First-principles data

Within r2SCAN, Ag2Cd3HgO24Sr4V6 [C2/c] is found to have a total magnetic moment per atom of 0.0 Bohr magnetons per atom.
O6SrTeZr [P312] was studied in HSE06, where its total magnetic moment per atom equals 0.0 Bohr magnetons per atom.
Within r2SCAN+rVV10, Ra6Pt2TlBi [Amm2] is found to have a total magnetic moment per atom of 0.0 Bohr magnetons per atom.
Ca3Ce3La7N13 [R3] was studied in r2SCAN, where its total magnetic moment per atom equals 0.0 Bohr magnetons per atom.
Within r2SCAN, Ti2V2O9 [C2/c] is found to have a total magnetic moment per atom of 0.0 Bohr magnetons per atom.
Within r2SCAN, NbC [P63/mmc] is found to have a total magnetic moment per atom of 0.0 Bohr magnetons per atom.
Within r2SCAN, Ge4WO11 [P-1] is found to have a total magnetic moment per atom of 0.0 Bohr magnetons per atom.
Within r2SCAN, Ba2N4Th3 [P-3m1] is found to have a total magnetic moment per atom of 0.0 Bohr magnetons per atom.
Within r2SCAN, As4CaIn4Sr [P-3m1] is found to have a total magnetic moment per atom of 0.0 Bohr magnetons per atom.
Within r2SCAN+rVV10, Li2GeS3 [Imm2] is found to have a total magnetic moment per atom of 0.0 Bohr magnetons per atom.
Within r2SCAN+rVV10, GaHIP [P3m1] is found to have a total magnetic moment per atom of 0.0 Bohr magnetons per atom.
B24KN30Rb [P1] was studied in r2SCAN+rVV10, where its total magnetic moment per atom equals 0.0 Bohr magnetons per atom.
Within r2SCAN, Mg13O14 [R-3] is found to have a total magnetic moment per atom of 0.0 Bohr magnetons per atom.
BNSc3 [Cmcm] was studied in r2SCAN (remark: the magnetic order is undecided), where its total magnetic moment per atom equals 0.1 Bohr magnetons per atom.
CsI5Pb2 [Cmmm] was studied in r2SCAN+rVV10, where its total magnetic moment per atom equals 0.0 Bohr magnetons per atom.
Within HSE06+D3, Na4SrBi2 [R-3m] is found to have a total magnetic moment per atom of 0.0 Bohr magnetons per atom.
Ga2HfN4Zn [Pmn2_1] was studied in r2SCAN, where its total magnetic moment per atom equals 0.0 Bohr magnetons per atom.
Na2TiF6 [R3] was studied in r2SCAN, where its total magnetic moment per atom equals 0.0 Bohr magnetons per atom.
In3O6Sn [R3] was studied in r2SCAN, where its total magnetic moment per atom equals 0.0 Bohr magnetons per atom.
Bi2Ca [Cmcm] was studied in r2SCAN+rVV10, where its total magnetic moment per atom equals 0.0 Bohr magnetons per atom.
Within r2SCAN+rVV10, As2Nb2Te2Ti [P-3m1] (remark: the magnetic order is undecided) is found to have a total magnetic moment per atom of 0.1 Bohr magnetons per atom.
HgO [P6_3/mmc] was studied in r2SCAN+D4, where its total magnetic moment per atom equals 0.0 Bohr magnetons per atom.
Within r2SCAN+rVV10, AlF4NO2 [P2_1/c] is found to have a total magnetic moment per atom of 0.0 Bohr magnetons per atom.
GeO5TaTl [C2/c] was studied in r2SCAN, where its total magnetic moment per atom equals 0.0 Bohr magnetons per atom.
Within r2SCAN+rVV10, AgAu14Mg [P4/mmm] is found to have a total magnetic moment per atom of 0.0 Bohr magnetons per atom.
Bi9Te [R3m] was studied in r2SCAN+rVV10, where its total magnetic moment per atom equals 0.0 Bohr magnetons per atom.
As2S3 [R-3m] was studied in r2SCAN+rVV10, where its total magnetic moment per atom equals 0.0 Bohr magnetons per atom.
Mg3B5C [P-6m2] was studied in r2SCAN, where its total magnetic moment per atom equals 0.0 Bohr magnetons per atom.
Within PBEsol, BaNi4 [P-3] (remark: the magnetic order is undecided) is found to have a total magnetic moment per atom of 0.4 Bohr magnetons per atom.
TlCuZrS3 [Cmcm] was studied in r2SCAN, where its total magnetic moment per atom equals 0.0 Bohr magnetons per atom.
Within r2SCAN+rVV10, Bi2In2Sn3 [Pnnm] is found to have a total magnetic moment per atom of 0.0 Bohr magnetons per atom.
Within r2SCAN, A15 Mo3Si [Pm-3n] is found to have a total magnetic moment per atom of 0.0 Bohr magnetons per atom.